Computed values

## ferroelectric lithium metatantalate (R3c, rhombohedral), gold in an interstitial position (Auᵢ)
HSE06 results
remark: a lower state may be missing; spin-orbit coupling matters here, and is left out; a less sure level; less sure for a partly filled d or f shell; an unsure finite-size correction; a charge may not be stable; the host's gap is unsure; the guest may have taken a host atom's site; this method missed its lab check
(+4/+5) defect level above the top of the valence band: 1.75 eV
(+4/+5) defect level below the bottom of the conduction band: 3.67 eV

## Sn at an Ni site in a-Ni₅₀Zr₅₀, site-averaged
r²SCAN results
remark: not checked against measurements; a learned potential made the glass; only 2 sites gave a value
substitution energy with bulk Sn and bulk Ni as reference states: 0.34 eV

## SiO₂(101) (α-cristobalite, 4.9 single silanols/nm²), band of the O-H stretch of OH bonded to Si (the higher in wavenumber of 2 such; one mode per cell) at the reacting site after the step Zn-O-H* + HfCl4 → Zn-O-HfCl3* + HCl (earlier: ZnMe2 binds at O-H and loses Me as CH4, then H2O replaces the grafted group's Me with OH, releasing CH4), slab model with a cell area of 1.6 nm²
rev-vdW-DF2 results
remark: the product may have lower forms
mean bond length ⟨r⟩ of the stretching bonds: 0.972 Å

## gas-phase reaction VCl3(NiPr2) → VCl3 + NiPr2
a collision-limit estimate on CCSD(T)//PBE0-D3(BJ) results
remark: not checked against measurements; the program warned about an electronic state
upper-bound log10 k(p→∞) at 200 °C, with k in s⁻¹: -13.1
upper-bound log10 k(p→∞) at 300 °C, with k in s⁻¹: -7.3
upper-bound log10 k(p→∞) at 400 °C, with k in s⁻¹: -3.2

## Sr-Si co-doped h-BN-like GaN (4.17% Sr, 4.17% Si of cation sites), constrained to be planar, zero stress, one Ga₄₄Sr₂Si₂N₄₈ special quasirandom structure (SQS)
r²SCAN+rVV10 results
effective coordination number (ECN) of N: 3.5
average length of bonds to N: 1.941 Å

## Ti at the coincidence interface of Cu(111) with Al-terminated wurtzite AlN(0001), one solute atom per 0.72 nm², matched at 13:9 surface cells, rotated by 13.9°, AlN strained by -2.2% and -2.2%
r²SCAN results
remark: this method missed its lab check; an idealized interface, with no sites tried inside the AlN; the conductor would break within itself first; includes a transfer of charge that parted faces wouldn't have
effect of solute on work of separation, per solute atom, Rice-Wang (positive = cohesion-enhancing, negative = embrittling), AlN-side fracture surface carrying the solute: 1.57 eV
change in ideal work of separation per unit area on solute segregation, solute remaining on the AlN surface: 0.35 J/m²

## clean Al(111) surface, band of the skeletal bend at N bonded to Al and two C (mixed with the motion of the slab's own bonds; Al-N stretch of N bonded to Al and two C; one mode per cell) at the reacting site after the step Hf(NMe2)4 → Hf(NMe2)3* + NMe2*, slab model with a cell area of 1.1 nm²
r²SCAN+rVV10 results
remark: the product may have lower forms
band composition (share of the assigned motion): 30 %

## single Ag adatom on Rh(111) with both in-plane lattice constants reduced by 3%
PBEsol results
remark: the same calculation in r2SCAN+rVV10 missed its lab check on metal adatoms
adsorption energy relative to the free atom (negative = bound): -2.725 eV

## COOH on (CH₃)₃CN-precovered Mo(110) (2.9 (CH₃)₃CN/nm²), periodic surface cell of 1.75 square nanometres
optB88-vdW//rev-vdW-DF2 results
remark: the same calculation in rev-vdW-DF2 missed its lab check on clean surfaces; the clean surface's cell may differ in width
E_ads − E_ads(clean surface), positive if weaker: 0.13 eV

## polar orthorhombic hafnium(IV) oxide (Pca2₁, orthorhombic), nitrogen–zirconium defect pair (NO–ZrHf), charge 0, spin 1/2, on the O site with 3 Hf at a mean 2.10 Å, about C1 symmetry, nucleus: O with 1 Zr at 2.04 Å and 2 Hf at 2.13 to 2.16 Å, 2.68 Å from the atom with the most spin
DD-PBE0 on HSE06 geometries results
remark: the electron may be partly the host's own
isotropic ¹⁷O hyperfine constant A_iso: -13.1 MHz
¹⁷O dipolar hyperfine coupling T (A∥ = a_iso + 2T): -7.25 MHz
nuclear quadrupole coupling constant of ¹⁷O: 1.70 MHz
N↑ − N↓ in the atom's Voronoi cell: 0.042 electrons

## alpha-titanium, migration of the Ni_Ti–Va_Ti pair, path: the lowest for long-range travel within one plane
r²SCAN results
activation barrier for hopping: 0.91 eV

## amorphous In-Ga-Zn-O (In:Ga:Zn = 5:1:6), Zn atom (bonded to 5 O; 3.64 Å from the defect) at interstitial H (charge -1; as H on metal; nearest metals In at 1.8 Å, In at 1.9 Å, In at 2.8 Å, Ga at 3.1 Å and In at 3.5 Å)
r²SCAN results
remark: such values missed their lab check; a learned potential made the glass; usually not the lowest form at this charge; includes a lasting rearrangement of the glass
C_Q (e²qQ/h) of ⁶⁷Zn: -29.5 MHz
quadrupolar asymmetry: 0.83

## diamond cubic elemental silicon (Fd-3m, cubic), indium–oxygen defect pair (In_Si–Oᵢ), overall spin moment 0 μB when the defect charge is +1, 1 μB when it is 0
HISS results
remark: such values missed their lab check
Franck–Condon shift dFC in charge state +1, from the geometry of charge state 0: 0.31 eV
Huang-Rhys parameter for charge state +1, from the relaxed geometry of charge state 0: 18
energy of the effective phonon mode at charge +1, 1D configuration coordinate for the +1/0 transition: 17 meV
Franck–Condon shift dFC in charge state 0, from the geometry of charge state +1: 0.39 eV
Huang-Rhys parameter for charge state 0, from the relaxed geometry of charge state +1: 19
energy of the effective phonon mode at charge 0, 1D configuration coordinate for the +1/0 transition: 21 meV

## amorphous Y2O3, one Ar atom, at one cell's lowest site, centred 1.84 Å from the nearest atom of the undisturbed glass, closest contact Ar to O 2.61 Å, at rest
r²SCAN+rVV10 results
remark: a learned potential made the glass; bonds of the glass change
net charge on the Ar atom by Bader partitioning: -0.06 e
max. atomic displ. (host atoms): 1.26 Å
E_strain (glass): 0.46 eV
strain energy not recovered on removing the gas: 0.05 eV

## a bilayer of GaSe-type GaInS2 (S-Ga-In-S from the bottom) on PtSe2 midway between AbC AbbA and AbC BccB stacking, sites lettered from the bottom, anions in capitals, strained to a common lattice
r²SCAN+rVV10 results
remark: not checked against measurements
energy relative to AbC AbbA stacking: 18.05 meV per unit cell
interlayer separation measured between the facing planes of atoms: 3.251 Å
ΔV (top vacuum − bottom vacuum): -327.4 mV

## cubic diamond (carbon), silicon–hydrogen defect pair (Si_C–Hᵢ), overall spin moment 0 μB when the defect charge is +1, 1 μB when it is 0, metastable arrangement when it is +1
HSE06 results
remark: the pair isn't bound at some charges; such values missed their lab check
Franck–Condon shift dFC in charge state +1, from the geometry of charge state 0: 0.71 eV
Franck–Condon shift dFC in charge state 0, from the geometry of charge state +1: 2.08 eV

## polar orthorhombic (Pca21) Hf0.5Zr0.5O2 with Mg on 6.25% of the cation sites and compensating vacancies on 3.12% of the O sites, clamped to the polar phase's (001) plane at +2% biaxial strain, in its own lowest orientation, one quasi-random Hf15Zr15Mg2O62 cell
r²SCAN+rVV10 results
effective coordination number (ECN) of Mg: 4.9
average length of bonds to Mg: 2.079 Å
effective coordination number (ECN) of Hf: 6.5
average length of bonds to Hf: 2.131 Å
effective coordination number (ECN) of Zr: 6.5
average length of bonds to Zr: 2.149 Å

## bare W(110), band of the antisymmetric Mo-Cl stretch of Cl bonded to Mo and W (one mode per cell) at the reacting site after the step MoCl5 → MoCl4* + Cl*, 1.1 nm² cell
PBEsol results
remark: not checked against measurements; the product may have lower forms
IR intensity per cell with the field normal to the surface: 0.0 km/mol

## gaseous Ir(vtms)(CO), name: carbonyl(vinyltrimethylsilane)iridium
ωB97M-V//ωB97X-D3(BJ) results
remark: not checked against measurements
electron affinity (adiabatic): 1.64 eV

## CH₃ on the Si-terminated (111) surface of CoSi₂ precovered with 9.9 Cl/nm², periodic surface cell of 1.12 square nanometres
rev-vdW-DF2 results
remark: this method missed its lab check on clean surfaces; the surface itself rearranges; the layer rearranges into a higher form than its reference, and a lower one may exist; an adsorbed state may be short-lived; the layer has a lower arrangement that the search missed; may include a further rebuilding of the surface
ΔE_ads (negative for stable adsorption): -1.49 eV
E_ads − E_ads(clean surface), positive if weaker: 0.86 eV

## amorphous In-Ga-Zn-O (In:Ga:Zn = 5:1:3), O atom (bonded to 4 In at 2.12 to 2.41 Å), defect-free quenched configuration #6
HSE06 on r²SCAN geometries results
remark: such values missed their lab check; a learned potential made the glass; the sign means little, as η is near 1
¹⁷O quadrupolar coupling constant C_Q: -2.82 MHz

## elementary step O₃* → O₂* + O* on PF₃-covered Ru(0001) with 2.9 preadsorbed PF₃ per nm², periodic surface cell of 1.02 square nanometres
optB88-vdW//rev-vdW-DF2 results
remark: the same calculation in rev-vdW-DF2 missed its lab check on clean surfaces' barriers; an adsorbed state may be short-lived; only a state on top of the layer, and a chemisorbed one may have been missed; it may split as it lands; no saddle was found on the path
activation energy along the proposed path, from the adsorbed reactant: 0.07 eV

## Pca2₁ HfO₂ with 12.5% Gd on cation sites, compensated by vacancies on 3.12% of O sites, single-domain (111) epitaxial film at 0% in-plane biaxial strain, single Hf₂₈Gd₄O₆₂ SQS, 1 ∥ long axis, 3 ∥ polarization defined relative to the fluorite phase
PBEsol results
remark: not checked against measurements
e33: -0.64 C m⁻²
e31: -0.08 C m⁻²
e32: -0.95 C m⁻²
e15: 0.26 C m⁻²
e24: 0.70 C m⁻²

## bare Pt(111) surface, ordered monolayer of the carboxylic acid C5H10O2 (R-COOH → RCOO* + ½ H2, R = butyl), Γ = 4.28 molecules nm⁻², 2/cell
rev-vdW-DF2 results
remark: this kind of calculation missed its lab check; such tilts were far too large
mean θ_tilt (tail axis to surface normal): 55 deg

## wurtzite aluminium nitride, carbon–calcium defect pair (CN–CaAl), charge -1, spin 1/2, about C3v symmetry, nucleus: Al with 3 N at 1.89 to 1.90 Å and 1 C at 1.92 Å, 1.92 Å from the atom with the most spin, mean of 3 alike
DD-PBE0 on HSE06 geometries results
quadrupole coupling constant CQ(²⁷Al): -6.03 MHz
N↑ − N↓ in the atom's Voronoi cell: 0.008 electrons

## β-Si₃N₄(0001) (NH₂: 6.0/nm², NH: 6.0/nm²), reaction Al-N-H* + AlMe3 → Al-N-AlMe2* + CH4 (next cycle's ligand exchange; following N-H* + AlMe3 → N-AlMe2* + CH4 and then N-AlMe2* + NH3 → N-AlMe(NH2)* + CH4 and then N-AlMe(NH2)* + NH3 → N-Al(NH2)2* + CH4; the grafted Al is bonded to one N and two NH2 of the surface), computational cell spanning 1.50 nm^2
rev-vdW-DF2//r²SCAN+rVV10 results
remark: r2SCAN+rVV10 missed its lab check on barriers; other bonds change too
reaction barrier with respect to the adsorbed initial state: 1.07 eV
energy of the transition state with respect to the infinitely separated reactants: -0.55 eV
backward activation energy from the adsorbed product complex: 1.76 eV

## O vacancy with added H near the amorphous HfO₂/amorphous Al₂O₃ interface, 0.9 Å into the a-Al₂O₃ from interface 1
HISS results
remark: one site in one model; a lower structure may be missing; not checked against measurements
E_bind of H (isolated-atom reference, positive = stable against loss of the atom), EF at mid-gap of amorphous HfO₂: 2.56 eV

## one N atom on free-standing monolayer h-BN with a four-atom hole (one N and its three neighbours), in its as-landed position
RPBE-D3(0) on r²SCAN+rVV10 geometries results
remark: bonds of the sheet break open
total magnetization: 1 μ_B

## pristine monoclinic ZrO₂(-111), surface Zr atom (bonded to 6 O, and to O of the adsorbate; 1.2 Å below the adsorbate-free surface's top heavy atom) beside reacted SiMe3(OH) (split into C3H9OSi (on Zr) and H (on O)), surface concentration Γ = 0.75 nm⁻²
r²SCAN ΔSCF on r²SCAN+rVV10 geometries results
remark: its lab check passed, but had no case like this; its calibration, in a metal, may not carry over; other products may be lower; less sure for a transition metal in a compound
Zr 3d5/2 BE (vs. E_vac of the adsorbate-free surface, one-point calibration to experiment): 186.50 eV

## H_i in a-In-Sn-Zn-O (In:Sn:Zn = 3:1:2), site-averaged
HISS results
remark: a learned potential made the glass; not checked against measurements; some of its traps are shallow in r2SCAN, and may ionise in a larger cell
relative energy of OH beside two trapped electrons with respect to the hydride (q = -1): -0.52 eV

## extra cobalt atom in amorphous SiOₓ where x = 1.75, electron chemical potential at midgap
PBEsol on r²SCAN geometries results
remark: not checked against measurements; the glass is a bond-switching model
preferred charge state: 0.00 e

## TiN (Fm-3m), interstitial P, P takes a site of N and pushes that atom out, under 1 bar of P2, if no compound forms
PBEsol on rescaled r²SCAN geometries results
remark: not checked against measurements; the small cell strains the interstitial, raising its energy
log10 of the phosphorus solubility (atoms per host atom) at 100 °C: -102.1
log10 of the phosphorus solubility (atoms per host atom) at 400 °C: -58.5
log10 of the phosphorus solubility (atoms per host atom) at 800 °C: -38.3